{"compound": "InGeTe3", "system": "Te-site P (PTe) in a sheet, 16.7% P", "method": "PBEsol+D3", "calculated largest energy gap near the Fermi level [eV]": 0.637, "calculated E_LUMO − E_HOMO [eV]": 0.000}
{"compound": "K3TaSe2Po2", "space_group": "Fmm2", "method": "DSH", "calculated largest energy gap near the Fermi level [eV]": 2.730, "calculated E_LUMO − E_HOMO [eV]": 2.730}
{"compound": "Ta2VO6", "space_group": "P42/mnm", "method": "CAM-B3LYP", "remark": "not the ground state", "calculated largest energy gap near the Fermi level [eV]": 4.307, "calculated E_LUMO − E_HOMO [eV]": 4.307, "largest on-site spin moment [μ_B]": 2.351}
{"compound": "MnGeCl4", "space_group": "C2/m", "method": "rev-vdW-DF2", "calculated largest energy gap near the Fermi level [eV]": 1.772, "calculated E_LUMO − E_HOMO [eV]": 1.772}
{"compound": "β-silicon carbide", "system": "Si-site Cd (CdSi), 1 in 27", "method": "DFT-HSE06", "calculated largest energy gap near the Fermi level [eV]": 0.803, "calculated E_LUMO − E_HOMO [eV]": 0.000, "net spin magnetic moment per cell [μ_B]": 2, "largest on-site spin moment [μ_B]": 0.207, "experiment": "undoped SiC (β (cubic, diamond-type), F-43m): band gap 2.2 eV"}
{"compound": "Cd5ZnS6", "space_group": "Pm", "system": "neutral missing Cd atom (VCd) (site 5 of 5), 24-atom cell", "method": "DFT-HSE06", "calculated largest energy gap near the Fermi level [eV]": 1.739, "calculated E_LUMO − E_HOMO [eV]": 0.000, "net spin magnetic moment per cell [μ_B]": 2, "largest on-site spin moment [μ_B]": 0.323}
{"compound": "MgCd5ZnTe7", "space_group": "R3m", "system": "Te-site Se (SeTe) (site 5 of 7), 1 in 21", "method": "mBEEF", "calculated largest energy gap near the Fermi level [eV]": 1.238, "calculated E_LUMO − E_HOMO [eV]": 1.238}
{"compound": "Cd3Zn3Se2Te4", "space_group": "P3m1", "system": "Zn-site In (InZn) (site 2 of 3), 1 in 9", "method": "DFT-HSE06", "calculated largest energy gap near the Fermi level [eV]": 0.885, "calculated E_LUMO − E_HOMO [eV]": 0.000}
{"compound": "ordered Mg0.25Cd0.25Zn0.5O", "space_group": "R3m", "system": "neutral Cd-on-Mg antisite defect (CdMg), 32-atom cell", "method": "HSEsol", "calculated largest energy gap near the Fermi level [eV]": 1.709, "calculated E_LUMO − E_HOMO [eV]": 1.709}
{"compound": "Cs2ThBr5I", "space_group": "I4mm", "method": "DFT-HSE06", "calculated largest energy gap near the Fermi level [eV]": 4.860, "calculated E_LUMO − E_HOMO [eV]": 4.860}
{"compound": "In4GaAlP6", "space_group": "P3m1", "method": "WC", "calculated largest energy gap near the Fermi level [eV]": 0.548, "calculated E_LUMO − E_HOMO [eV]": 0.548}
{"compound": "Ga3AlNP3", "space_group": "P3m1", "method": "DFT-HSE06", "calculated largest energy gap near the Fermi level [eV]": 0.377, "calculated E_LUMO − E_HOMO [eV]": 0.377}
{"compound": "ordered CsBr0.6I0.4", "space_group": "C2/m", "method": "HISS", "calculated largest energy gap near the Fermi level [eV]": 5.317, "calculated E_LUMO − E_HOMO [eV]": 5.317}
{"compound": "cubic perovskite TlMnCl3", "space_group": "Pm-3m", "system": "Cu substituting for Mn, 1 in 6", "method": "HISS", "calculated largest energy gap near the Fermi level [eV]": 2.604, "calculated E_LUMO − E_HOMO [eV]": 1.554, "net spin magnetic moment per cell [μ_B]": 4, "largest on-site spin moment [μ_B]": 4.585}
{"compound": "ordered In0.8Al0.2P0.4As0.6", "space_group": "P1", "method": "DFT-HSE06", "calculated largest energy gap near the Fermi level [eV]": 1.114, "calculated E_LUMO − E_HOMO [eV]": 1.114}
{"compound": "BaSn2O3", "space_group": "Pca21", "system": "O-site N (NO) (site 2 of 3), 1 in 12", "method": "r2SCAN0", "remark": "doubtful: a hybrid seldom loses a moment, so this one has probably kept a false state from its start", "calculated largest energy gap near the Fermi level [eV]": 1.717, "calculated E_LUMO − E_HOMO [eV]": 0.000, "net spin magnetic moment per cell [μ_B]": 0.000, "largest on-site spin moment [μ_B]": 0.000}